Simulation summary

YMnCo3B [P6/mmm] by r²SCAN → average volume per atom 13 Å3/atom
Ag$_2$GaInS$_4$ [I$\bar{4}$] by DD-r²SCANH with spin-orbit coupling → theoretical bandgap energy 2.2 eV